First-principles data

With optPBE-vdW, we obtain for orthorhombic Hf2NbTl (space group Cmcm, no. 63) a DOS near EF (about ±0.2 eV) of 0.921 states/eV per atom.
Calculations on trigonal RbMgCrCl6 (space group P312, no. 149) (spins antiparallel between neighbouring (10-11) planes) with B3LYP yield a largest on-site spin moment of 2.914 Bohr magnetons.
Calculations on CdMnSe2 (space group Cm) (+1.6% biaxial strain in the (001) plane, other dimensions held) with PBEsol yield a magnetization M of 0.00 μ_B/atom.
In the lab, unstrained Ba0.5Sr0.5Nb2O6 (alloy, P4bm) shows a smallest direct gap of 4.4 eV (photoelectrolysis quantum efficiency). With DSH, we obtain for monoclinic SBN50 (space group P2/m, no. 10) (+2.4% (100) biaxial strain) a theoretical lowest direct bandgap of 5.303 eV.
Calculations on rhombohedral SbGaBr6 (space group R-3, no. 148) with HSE06 yield a theoretical lowest direct bandgap of 2.386 eV.
Calculations on C4H9NO4Se (space group Pc) with r2SCAN+D3(BJ) (remark: doubtful) yield a CBM effective mass of 2.72 m_e.
With LDA, we obtain for monoclinic Mg2PbHg9S6Te6 (space group Cm, no. 8) (remark: doubtful: it includes the strain energy of another functional's geometry) a formation energy of -0.26 eV per atom.
Calculations on TiPdGe (space group P-62m) (+2.4% uniaxial strain along [0001]) with AM05 yield a DOS near EF (about ±0.2 eV) of 0.595 states/eV per atom.